DFT results

Within LAK on r2SCAN geometries, a Zn atom (neighbours O at 1.91, 2.03, 2.03 and 2.10 Å; H at 1.78 Å; nearest metal Zn at 2.93 Å; 1.78 Å from the defect) at interstitial H (charge 0; as H on metal; nearest metals Zn at 1.8 Å, Zn at 2.7 Å, Ga at 3.0 Å, Ga at 3.3 Å and Ga at 3.3 Å) in amorphous InGaZnO4 (remark: a learned potential made the glass; this form is never the stable one in HSE06) is found to have a s-projected atomic spin population (PAW sphere) of -0.008 electrons, a p-orbital spin population in the atom's PAW sphere of 0.009 electrons and a d component of the site-projected spin magnetisation (PAW sphere) of 0.072 electrons.